ωB97M-V//ωB97X-D3(BJ) run on the gas-phase dissociation ScCp → Sc + Cp (remark: not checked against measurements) finished: dissociation energy at 0 K = 3.42 eV